According to r²SCAN, Ti2FeCo3GaGe (P4/nmm) has a V/N of 12.2 Å³ per atom. According to r²SCAN, HgAl₂O₄ (Fd-3m, #227) has a V/N of 10.8 Å³ per atom. At the r²SCAN level, TmHfN₂ (R-3m, #166) shows a V/N of 12.4 Å³ per atom. At the r²SCAN level, LiV₇O₁₆ (P2₁/m, #11) shows a V/N of 11.3 Å³ per atom.